DFT results

Formula & Space group & System & Method & Result \\
\hline
tetragonal Co$_{5}$GeSi$_{4}$ & No. 83 & - & r²SCAN & lattice constant a 6.415 Å; lattice constant c 2.615 Å; density 7.401 g/cm³; mean distance to the nearest neighbour 2.355 Å; shortest distance between two atoms 2.319 Å \\
tetragonal Fr$_{4}$OCl$_{2}$ & No. 139 & F incorporated on the O sublattice, 1 in every 5 substituted & r²SCAN & lattice constant a 5.886 Å; lattice constant c 17.79 Å; mean distance from the doped site to its 6 nearest neighbours 3.014 Å; change in volume per atom 0.094 % \\
cubic double perovskite strontium aluminum niobate & - & Na incorporated on the Sr sublattice, with 12.5% sodium & r²SCAN & lattice constant a 7.774 Å; mean distance from the doped site to its 12 nearest neighbours 2.772 Å; change in volume per atom -0.520 % \\
monoclinic Zr$_{2}$ZnSi & No. 5 & Mo incorporated on the Zr sublattice (next to 3 Si and 4 Zn), 1 in every 14 substituted & r²SCAN & lattice constant a 3.788 Å; lattice constant b 10.06 Å; lattice constant c 3.786 Å; mean distance from the doped site to its 7 nearest neighbours 2.751 Å; change in volume per atom -1.921 % \\
monoclinic Ga$_{6}$P$_{4}$AsSb & No. 6 & - & r²SCAN & lattice constant a 6.862 Å; lattice constant b 3.960 Å; lattice constant c 9.711 Å \\
Ca2IrPt3Al4 & C222 & - & r²SCAN & lattice constant a 5.985 Å; lattice constant b 5.987 Å; lattice constant c 10.27 Å \\
LaO2 & Immm & - & GGA-PBEsol & lattice constant a 3.707 Å; lattice constant b 4.384 Å; lattice constant c 11.89 Å \\
orthorhombic Sc$_{4}$C$_{2}$SbP & No. 38 & - & GGA-PBEsol & lattice constant a 13.36 Å; lattice constant b 3.374 Å; lattice constant c 5.830 Å; density 4.506 g/cm³; mean distance to the nearest neighbour 2.431 Å; mean distance from P to its 6 nearest neighbours 2.676 Å \\
Ir$_{2}$ZnAl & - & film, in (110) orientation,, film thickness ~13 Å & GGA-PBEsol & lattice constant a 4.227 Å; lattice constant b 5.977 Å; mean distance to the nearest neighbour 2.560 Å; height between the outermost atoms 10.99 Å \\
orthorhombic Cd$_{2}$Zn$_{2}$STe$_{3}$ & No. 38 & Sb incorporated on the Te sublattice (site 2 of 2), 1 in every 12 substituted & r²SCAN & lattice constant a 4.318 Å; lattice constant b 8.633 Å; lattice constant c 12.52 Å; mean distance from the doped site to its 4 nearest neighbours 2.671 Å; change in volume per atom -0.343 % \\
triclinic K$_{2}$BaCd$_{2}$Te$_{4}$ & No. 2 & Hg incorporated on the Cd sublattice, 1 in every 6 substituted & r²SCAN & lattice constant a 4.688 Å; lattice constant b 8.938 Å; lattice constant c 9.319 Å; mean distance from the doped site to its 4 nearest neighbours 2.935 Å; change in volume per atom -0.672 % \\
tetragonal CaIrNiP$_{2}$ & No. 119 & As incorporated on the P sublattice, 1 in every 10 substituted & r²SCAN & lattice constant a 4.014 Å; lattice constant c 9.598 Å; mean distance from the doped site to its 5 nearest neighbours 2.493 Å; change in volume per atom 2.369 % \\
OII-hafnia & - & Mn incorporated on the Hf sublattice, 1 in every 8 substituted & HSE & lattice constant a 5.647 Å; lattice constant b 3.284 Å; lattice constant c 6.399 Å; mean distance from the doped site to its 9 nearest neighbours 2.297 Å; change in volume per atom -0.115 % \\
hexagonal Mo$_{2}$AlN & No. 194 & P incorporated on the N sublattice, with 12.5% phosphorus & r²SCAN & lattice constant a 2.861 Å; lattice constant c 14.76 Å; mean distance from the doped site to its 6 nearest neighbours 2.307 Å; change in volume per atom 2.590 % \\
triclinic MgPb$_{5}$S$_{2}$Se$_{4}$ & No. 2 & - & GGA-PBEsol & lattice constant a 4.190 Å; lattice constant b 8.419 Å; lattice constant c 9.450 Å \\
monoclinic Ba$_{2}$CaPt$_{7}$B$_{2}$ & No. 12 & - & r²SCAN & lattice constant a 9.688 Å; lattice constant b 5.594 Å; lattice constant c 8.541 Å \\
tetragonal Sc$_{12}$ZnIn$_{3}$ & No. 123 & Pb incorporated on the In sublattice (site 2 of 2), 1 in every 6 substituted & r²SCAN & lattice constant a 4.502 Å; lattice constant c 17.94 Å; mean distance from the doped site to its 12 nearest neighbours 3.216 Å; change in volume per atom 0.230 % \\
monoclinic KNaCdSnS$_{4}$ & No. 5 & - & r²SCAN & lattice constant a 9.908 Å; lattice constant b 8.698 Å; lattice constant c 7.008 Å; density 3.276 g/cm³; mean distance to the nearest neighbour 2.567 Å; mean distance from Sn to its 4 nearest neighbours 2.397 Å \\
orthorhombic SrTaNO$_{2}$ & No. 46 & - & r²SCAN & lattice constant a 5.723 Å; lattice constant b 5.753 Å; lattice constant c 7.990 Å; density 7.942 g/cm³; mean distance to the nearest neighbour 2.126 Å; mean distance from Sr to its 12 nearest neighbours 2.861 Å \\
tetragonal SrPt$_{2}$ZnIn & No. 119 & - & r²SCAN & lattice constant a 4.272 Å; lattice constant c 11.72 Å \\
tetragonal CaRh$_{2}$GaGe & No. 107 & - & r²SCAN & lattice constant a 4.190 Å; lattice constant c 10.24 Å \\
orthorhombic Ca$_{2}$Au$_{4}$AgAl$_{3}$ & No. 21 & Cu incorporated on the Au sublattice (site 2 of 3), 1 in every 12 substituted & r²SCAN & lattice constant a 6.213 Å; lattice constant b 6.065 Å; lattice constant c 10.82 Å; mean distance from the doped site to its 4 nearest neighbours 2.501 Å; change in volume per atom -1.051 % \\
tetragonal Pd$_{3}$Al & No. 140 & - & r²SCAN & lattice constant a 5.370 Å; lattice constant c 8.072 Å \\
monoclinic CsNbP$_{2}$O$_{8}$ & No. 12 & S incorporated on the O sublattice (site 3 of 3), 1 in every 24 substituted & HSE & lattice constant a 8.817 Å; lattice constant b 5.292 Å; lattice constant c 9.219 Å; mean distance from the doped site to its nearest neighbour 2.046 Å; change in volume per atom 2.758 % \\
rhombohedral Y$_{3}$Pd$_{2}$Al$_{7}$ & No. 166 & Si incorporated on the Al sublattice (6-fold site), with 3.57% silicon & r²SCAN & lattice constant a 5.481 Å; lattice constant c 25.90 Å; mean distance from the doped site to its 6 nearest neighbours 2.781 Å; change in volume per atom -0.518 % \\
Sb4SSe3Te2 & Cm & - & r2SCAN+D3(BJ) & lattice constant a 7.080 Å; lattice constant b 4.088 Å; lattice constant c 19.66 Å \\
tetragonal Ti$_{3}$Cu$_{4}$ & No. 139 & Pb incorporated on the Ti sublattice (10-fold site), 1 in every 15 substituted & r²SCAN & lattice constant a 3.119 Å; lattice constant c 20.04 Å; mean distance from the doped site to its 10 nearest neighbours 2.773 Å; change in volume per atom 1.611 % \\
tetragonal Nb$_{2}$Ir$_{9}$Rh & No. 123 & Au incorporated on the Ir sublattice (site 2 of 4), with 2.78% gold & r²SCAN & lattice constant a 3.882 Å; lattice constant c 11.67 Å; mean distance from the doped site to its 12 nearest neighbours 2.794 Å; change in volume per atom 0.403 % \\
beta-bismuth tantalate & - & As incorporated on the Bi sublattice (site 1 of 2), 1 in every 4 substituted & HSE & lattice constant a 5.524 Å; lattice constant b 7.695 Å; lattice constant c 7.890 Å; mean distance from the doped site to its 7 nearest neighbours 2.475 Å; change in volume per atom 0.004 % \\
monoclinic PdNi$_{2}$Se$_{2}$ & No. 12 & - & r²SCAN & lattice constant a 11.92 Å; lattice constant b 10.49 Å; lattice constant c 5.653 Å \\
Mn4ZnGaC2 & P-6m2 & - & GGA-PBEsol & lattice constant a 2.840 Å; lattice constant c 12.24 Å; density 7.359 g/cm³; mean distance to the nearest neighbour 2.101 Å; shortest distance between two atoms 1.923 Å \\
TiZrSeO5 & Pm & - & r2SCAN+D3(BJ) & lattice constant a 4.045 Å; lattice constant b 3.148 Å; lattice constant c 7.980 Å; density 4.893 g/cm³; mean distance to the nearest neighbour 1.875 Å; mean distance from Ti to its 8 nearest neighbours 2.091 Å \\